Simulation summary

crystal	space group	system	functional	remark	calculated electronic band gap [eV]
La2TiBiO6	R3, #146	at 4 GPa	HSE06	doubtful: the step to a band edge, which was taken from another method's bands, may not hold here	0.91